Computed values

Ca and Ta co-doped wurtzite GaN (4.17% and 2.08% of cation sites, respectively), stress-free, Ga₄₅Ca₂TaN₄₈ SQS supercell, one configuration / r²SCAN+rVV10 (remark: not checked against measurements) / electromechanical coupling coefficient k_t²: 2.1 %
wurtzite ZnO with Mg on 33.3% of the cation sites, (0001) film at +2% biaxial strain, one quasi-random Zn32Mg16O48 cell / GGA-PBEsol (remark: not checked against measurements) / electromechanical coupling coefficient k_t²: 20.4 %
wurtzite AlN doped with 8.33% La on the cation sites, with the dopants aligned in continuous columns along the c axis, Al₄₄La₄N₄₈ supercell, zero stress / r²SCAN+rVV10 (remark: this method missed its lab check) / electromechanical coupling coefficient k_t²: 2.9 %
GaN (wurtzite), Ge content 18.8% of cation sites, compensating cation vacancies 6.25% of cation sites, stress-free, Ga₃₆Ge₉N₄₈ SQS supercell, one configuration / GGA-PBEsol (remark: not checked against measurements) / electromechanical coupling coefficient k_t²: 1.6 %
wurtzite GaN with 50% Sc on the cation sublattice, (0001) film, -3% biaxial strain, one Ga₂₄Sc₂₄N₄₈ SQS / GGA-PBEsol (remark: not checked against measurements) / electromechanical coupling coefficient k_t²: 6.2 %
wurtzite Al0.75Sc0.25N with Si on 6.25% of the cation sites and compensating vacancies on 2.08% of the cation sites, (0001) film at +2% biaxial strain, one quasi-random Al32Sc12Si3N48 cell / DFT-LDA (remark: the same calculation in r2SCAN+rVV10 missed its lab check) / electromechanical coupling coefficient k_t²: 33.7 %
wurtzite GaN with In on 33.3% of the cation sites, (0001) film at +3% biaxial strain, one quasi-random Ga32In16N48 cell / r²SCAN+rVV10 (remark: not checked against measurements) / electromechanical coupling coefficient k_t²: 6.4 %
wurtzite AlN with 16.7% Gd on the cation sublattice, (0001) film, +1% biaxial strain, one Al₄₀Gd₈N₄₈ SQS / r²SCAN+rVV10 (remark: this method missed its lab check) / electromechanical coupling coefficient k_t²: 9.6 %